Calculated properties

The (001) surface of NbNi$_2$ [I4/mmm, no. 139] (slab thickness = 15.6 Å) was studied in PBEsol+DMFT, where its maximum dynamically screened moment of a d shell in the paramagnetic state equals 0.145 μB, its max. instantaneous d moment equals 1.772 μB and its quasiparticle mass enhancement equals 1.286.
The (110) surface of ScHfRhCo [F-43m, no. 216] (slab thickness = 11.2 Å) was studied in PBEsol+DMFT, where its maximum dynamically screened moment of a d shell in the paramagnetic state equals 0.296 μB, its max. instantaneous d moment equals 1.475 μB and its quasiparticle mass enhancement equals 1.283.
Within PBEsol+DMFT, FeCoAl2 [P4/mmm] (under +2.25% of biaxial strain in the (001) plane) is found to have a maximum dynamically screened moment of a d shell in the paramagnetic state of 0.526 μB and a max. instantaneous d moment of 1.698 μB.
Within PBEsol+DMFT, CsCl-type cobalt monosilicide is found to have a maximum dynamically screened moment of a d shell in the paramagnetic state of 0.259 μB and a max. instantaneous d moment of 1.311 μB.
An In$_{\mathrm{Ga}}$ center in NiGaAlO$_4$ [Imma, no. 74] (1/4 substitution) was studied in PBEsol+DMFT (remark: not the ground state), where its maximum dynamically screened moment of a d shell in the paramagnetic state equals 1.864 μB and its max. instantaneous d moment equals 1.901 μB.
Within PBEsol+DMFT, a neutral V$_{\mathrm{La}}$ center in La$_3$CrAlS$_7$ [P6$_3$, no. 173] (24-atom simulation cell) is found to have a maximum dynamically screened moment of a d shell in the paramagnetic state of 3.057 μB and a max. instantaneous d moment of 3.294 μB.
Within PBEsol+DMFT, Hf substituting for Mo (8-fold site) in V4Mo3Co [P4/mmm] (1 in 12) is found to have a maximum dynamically screened moment of a d shell in the paramagnetic state of 0.489 μB and a max. instantaneous d moment of 1.870 μB.
A P$_{\mathrm{S}}$ center (site 4 of 4) in VSn$_3$S$_4$Te$_4$ [P3m1, no. 156] (1/12 substitution) was studied in PBEsol+DMFT (remark: doubtful: the cells may differ in a second way, such as a distortion that only some of them made, so their differences needn't come from the stated change), where its maximum dynamically screened moment of a d shell in the paramagnetic state equals 1.243 μB and its max. instantaneous d moment equals 2.171 μB.
Within PBEsol+DMFT, CoAg [P-3m1] is found to have a maximum dynamically screened moment of a d shell in the paramagnetic state of 1.529 μB and a max. instantaneous d moment of 1.841 μB.
Within PBEsol+DMFT, a (010)-oriented film of Pt$_5$Ni (thickness of about 12 Å, with substitution of the outermost Pt by Ir) is found to have a maximum dynamically screened moment of a d shell in the paramagnetic state of 0.260 μB, a max. instantaneous d moment of 1.065 μB and a quasiparticle mass enhancement of 1.186.
Within PBEsol+DMFT, TiWCo$_3$Al$_3$ [P-4m2, no. 115] is found to have a maximum dynamically screened moment of a d shell in the paramagnetic state of 0.502 μB and a max. instantaneous d moment of 1.660 μB.
Cd2InVAs4 [I-4] was studied in PBEsol+DMFT, where its maximum dynamically screened moment of a d shell in the paramagnetic state equals 0.104 μB and its max. instantaneous d moment equals 1.812 μB.
CsMnAs [P4/nmm, no. 129] was studied in PBEsol+DMFT, where its maximum dynamically screened moment of a d shell in the paramagnetic state equals 3.403 μB and its max. instantaneous d moment equals 3.593 μB.
LaRhSiN [P4/nmm] was studied in PBEsol+DMFT, where its maximum dynamically screened moment of a d shell in the paramagnetic state equals 0.045 μB, its max. instantaneous d moment equals 1.161 μB and its quasiparticle mass enhancement equals 1.021.
Within PBEsol+DMFT, a Si$_{\mathrm{Ga}}$ center in MnGa$_2$SbO$_8$ [Cmmm, no. 65] (1/4 substitution) is found to have a maximum dynamically screened moment of a d shell in the paramagnetic state of 2.949 μB and a max. instantaneous d moment of 3.166 μB.
The (110) surface of TiW$_2$Mn [F-43m, no. 216] (slab thickness = 6.5 Å) was studied in PBEsol+DMFT, where its maximum dynamically screened moment of a d shell in the paramagnetic state equals 1.913 μB, its max. instantaneous d moment equals 2.721 μB and its quasiparticle mass enhancement equals 2.029.